Computed values

Calculations on ErCoAgB2 [I-4m2, tetragonal] with PBEsol yield a formation energy of -0.07 eV per atom. With LDA, we obtain for a 2D sheet of SnBiScSe4 (remark: doubtful) an electron affinity of 5.28 eV. Calculations on NdLa [R-3m, rhombohedral] (+0.75% equibiaxial strain in (0001)) with PBE yield a net magnetic moment of 2.07 μB per atom. Calculations on Cd3ZnS4 [P-43m, cubic] (P = 4.5 GPa) with PBEsol0 yield a calculated smallest direct gap of 3.007 eV.